Computed values

Y2Ge2O7 in P2_1/m | r2SCAN+D3(BJ)-ATM | mean clamped-ion dielectric constant: 3.375 | polarization-averaged long-wavelength refractive index: 1.837; vs measured: Y2Ge2O7 (P41212): refractive index 1.84
KIBr2 in P6_3/mmc | DFT-r2SCAN | mean clamped-ion dielectric constant: 2.861 | polarization-averaged long-wavelength refractive index: 1.692 | optical anisotropy Δn (ne − no): 0.636
NaKTe in F-43m | AK13 | mean clamped-ion dielectric constant: 2.873 | polarization-averaged long-wavelength refractive index: 1.695 | optical anisotropy Δn (ne − no): 0.000
ZnCd3STe3 in Cm | DFT-r2SCAN (remark: doubtful) | mean clamped-ion dielectric constant: 7.227 | polarization-averaged long-wavelength refractive index: 2.688
BaB2HfO6 in R-3c | r2SCAN+D3(BJ) | mean clamped-ion dielectric constant: 3.198 | polarization-averaged long-wavelength refractive index: 1.788 | optical anisotropy Δn (ne − no): -0.130
Na2YBiTe3Se in Pm | DFT-PBEsol | mean clamped-ion dielectric constant: 9.561 | polarization-averaged long-wavelength refractive index: 3.092
Sn3GeSe8 in C2 | DFT-r2SCAN | mean clamped-ion dielectric constant: 6.306 | polarization-averaged long-wavelength refractive index: 2.511
Zn3Se2Te in Imm2, +3% biaxial strain in the (001) plane, other dimensions held | DFT-PBEsol (remark: doubtful) | mean clamped-ion dielectric constant: 8.339 | polarization-averaged long-wavelength refractive index: 2.888
CsKAg2ZrS4 in P2 | DFT-r2SCAN | mean clamped-ion dielectric constant: 4.299 | polarization-averaged long-wavelength refractive index: 2.074
Na3TaSSe3 in R3m | SG4 | mean clamped-ion dielectric constant: 2.444 | polarization-averaged long-wavelength refractive index: 1.563 | optical anisotropy Δn (ne − no): -0.020
BaCdO2 in P3_121 | DFT (LDA) | mean clamped-ion dielectric constant: 4.561 | polarization-averaged long-wavelength refractive index: 2.135 | optical anisotropy Δn (ne − no): -0.005
AgCuAl2Te4 in I-42m | DFT-PBEsol (remark: doubtful) | mean clamped-ion dielectric constant: 10.12 | polarization-averaged long-wavelength refractive index: 3.182
KP3 in I4/mcm, on the lattice of RbP3 | DFT-PBEsol (remark: doubtful) | mean clamped-ion dielectric constant: 5.863 | polarization-averaged long-wavelength refractive index: 2.421
Zn4As2IBr in I-4, +1.6% biaxial strain in the (100) plane | DFT-PBEsol (remark: doubtful) | mean clamped-ion dielectric constant: 7.891 | polarization-averaged long-wavelength refractive index: 2.809
In2Al5As4P3 in R3m, biaxial ε∥ = -0.5%, (0001) plane | DFT-PBEsol (remark: doubtful) | mean clamped-ion dielectric constant: 9.810 | polarization-averaged long-wavelength refractive index: 3.132
CsAlC2O6 in R-3 | DFT-PBEsol | mean clamped-ion dielectric constant: 2.697 | polarization-averaged long-wavelength refractive index: 1.642 | optical anisotropy Δn (ne − no): -0.139
MgCdZnTe3 in R3m | DFT-PBEsol (remark: doubtful) | mean clamped-ion dielectric constant: 7.686 | mean κ_lat (T = 300 K): 4.345 W/(m K) | κL perpendicular to c at 300 K: 4.736 W/(m K) | c-axis lattice thermal conductivity at 300 K: 3.563 W/(m K) | mean κ_lat of the monoisotopic crystal at T = 300 K: 4.439 W/(m K) | polarization-averaged long-wavelength refractive index: 2.772
Cs2NaGaH6 in Fm-3m, lattice fixed to that of Cs2NaInH6 | DFT (LDA) (remark: doubtful) | mean clamped-ion dielectric constant: 4.353 | polarization-averaged long-wavelength refractive index: 2.086
Mg2HgZnTeSe3 in Pmm2 | DFT-PBEsol (remark: doubtful) | mean clamped-ion dielectric constant: 7.556 | polarization-averaged long-wavelength refractive index: 2.749
LuMgNO in P4/mmm, biaxial ε∥ = +2%, (110) plane | DFT-PBEsol (remark: doubtful) | mean clamped-ion dielectric constant: 7.332 | polarization-averaged long-wavelength refractive index: 2.708
Na2CdSnSe4 in I-4 | r2SCAN+D3(BJ) | mean clamped-ion dielectric constant: 4.807 | polarization-averaged long-wavelength refractive index: 2.192
CsLiAgCl2I in P21 | DFT-PBEsol | mean clamped-ion dielectric constant: 3.195 | polarization-averaged long-wavelength refractive index: 1.787
LiHg2BSe4 in I-4 | DFT-PBEsol (remark: doubtful) | mean clamped-ion dielectric constant: 9.629 | polarization-averaged long-wavelength refractive index: 3.103
Na2Li2Zn2SeS3 in Cm | DFT-PBEsol | mean clamped-ion dielectric constant: 5.061 | polarization-averaged long-wavelength refractive index: 2.250